- LaLu2ScO6 (No. 156): LDA (VWN) electron effective mass 1.29 m_e
- ZnIn2HfO6 (No. 148): PBE electron effective mass 0.29 m_e
- Ba2ZrSnO6 (No. 225): PBE electron effective mass 0.45 m_e
- 21R-silicon carbide (No. 160), under uniaxial strain of +1.5% in the [0001] direction, other dimensions fixed: PBEsol electron effective mass 0.51 m_e [experiment: unstrained SiC (6H, P63mc): electron mass 0.69 m_e]